[PBEsol] La1 Lu1 Mg1 O4 (I4mm, No. 107), pressurized to 1.5 GPa: dilatation ΔV/V = -0.959 %
[PBE] LuBiAl2O6 (P4/mmm), at 10 GPa: dilatation ΔV/V = -4.490 %
[PBEsol] Al2 In1 N6 Sc3 (P3m1, No. 156), pressurized to 6 GPa: dilatation ΔV/V = -2.569 %
[PBE+D3(BJ)] In2SeS (P-6m2), at 1.5 GPa: dilatation ΔV/V = -4.487 %